r²SCAN+rVV10 run on ZrFe3 (P63/mmc) finished: volume = 14 Å³/atom